First-principles data

When RbCO (I4/mmm) is calculated with DFT-HSE06, the onset of strong absorption (10 per μm) is 5.565 eV, the reflectance at 589 nm is 7.045 %, the refractive index at 589 nm is 1.723, the extinction coefficient at 589 nm is 0.000, the refractive index at 193 nm is 1.797 and the extinction coefficient at 193 nm is 0.774. We ran DFT-PBEsol on CdAg2SiS2Se2 (C2) ((001) in-plane biaxial strain of -1.6%) and found that its onset of strong absorption (10 per μm) is 2.263 eV, its reflectance at 589 nm is 27.67 %, its refractive index at 589 nm is 3.171, its extinction coefficient at 589 nm is 0.373, its refractive index at 193 nm is 2.075 and its extinction coefficient at 193 nm is 1.816. When AgLi5S4 (C2/m) is calculated with DFT-r2SCAN, the onset of strong absorption (10 per μm) is 1.131 eV, the reflectance at 589 nm is 25.95 %, the refractive index at 589 nm is 1.833, the extinction coefficient at 589 nm is 1.370, the refractive index at 193 nm is 2.151 and the extinction coefficient at 193 nm is 0.696. When CuCNO (P63mc) is calculated with TPSSh, the onset of strong absorption (10 per μm) is 4.160 eV, the reflectance at 589 nm is 11.39 %, the refractive index at 589 nm is 2.019, the extinction coefficient at 589 nm is 0.000, the refractive index at 193 nm is 2.099 and the extinction coefficient at 193 nm is 0.811. When calcium metastannate (R-3) (+1.5% shear deformation between [1-100] and [11-20]) is calculated with DFT-r2SCAN, the onset of strong absorption (10 per μm) is 4.711 eV, the reflectance at 589 nm is 9.979 %, the refractive index at 589 nm is 1.923, the extinction coefficient at 589 nm is 0.000, the refractive index at 193 nm is 2.081 and the extinction coefficient at 193 nm is 0.436. When downeyite (selenious anhydride) is calculated with DD-RSH-CAM, the onset of strong absorption (10 per μm) is 6.784 eV, the reflectance at 589 nm is 9.600 %, the refractive index at 589 nm is 1.898, the extinction coefficient at 589 nm is 0.000, the refractive index at 193 nm is 2.478 and the extinction coefficient at 193 nm is 0.000. As measured, it has a refractive index of 1.76 (at 589 nm). When TiSeS4 (P2/m) ((100) in-plane biaxial strain of -1.2%) is calculated with DFT-r2SCAN, the onset of strong absorption (10 per μm) is 1.137 eV, the reflectance at 589 nm is 32.55 %, the refractive index at 589 nm is 2.830, the extinction coefficient at 589 nm is 1.454, the refractive index at 193 nm is 0.938 and the extinction coefficient at 193 nm is 2.224. When beta-gallium monoselenide (P63/mmc) (under uniaxial strain of +1% in the [0001] direction) is calculated with TASK, the onset of strong absorption (10 per μm) is 3.882 eV, the reflectance at 589 nm is 19.60 %, the refractive index at 589 nm is 2.589, the extinction coefficient at 589 nm is 0.000, the refractive index at 193 nm is 1.832 and the extinction coefficient at 193 nm is 1.853. When unstrained GaSe (phase not stated) is measured, the refractive index is 3 (at 514 nm). We ran r2SCAN0 on Rb2TiClBr5 (I4mm) and found that its onset of strong absorption (10 per μm) is 4.033 eV, its reflectance at 589 nm is 10.08 %, its refractive index at 589 nm is 1.930, its extinction coefficient at 589 nm is 0.000, its refractive index at 193 nm is 1.494 and its extinction coefficient at 193 nm is 0.964. We ran DFT-PBEsol on strontium dioxide (Pnma) ((001) in-plane biaxial strain of +0.8%) and found that its onset of strong absorption (10 per μm) is 5.410 eV, its reflectance at 589 nm is 7.994 %, its refractive index at 589 nm is 1.788, its extinction coefficient at 589 nm is 0.000, its refractive index at 193 nm is 2.114 and its extinction coefficient at 193 nm is 0.238. We ran DFT-r2SCAN on KCsSe (P4/nmm) (keeping the CsTlSe lattice) and found that its onset of strong absorption (10 per μm) is 3.611 eV, its reflectance at 589 nm is 12.26 %, its refractive index at 589 nm is 2.078, its extinction coefficient at 589 nm is 0.000, its refractive index at 193 nm is 1.278 and its extinction coefficient at 193 nm is 1.079. We ran DFT-HSE06 on Fr2TeCl6 (Fm-3m) ((110) in-plane biaxial strain of +1.6%) and found that its onset of strong absorption (10 per μm) is 3.813 eV, its reflectance at 589 nm is 9.874 %, its refractive index at 589 nm is 1.916, its extinction coefficient at 589 nm is 0.000, its refractive index at 193 nm is 2.090 and its extinction coefficient at 193 nm is 1.427.